AgLi2Pb [Fm-3m] | PBEsol with the coupling to phonons | Sommerfeld coefficient γ 4.86 mJ/(mol K²)
Ge2Pd2Sr [I4/mmm] | PBEsol with the coupling to phonons | Sommerfeld coefficient γ 11.24 mJ/(mol K²)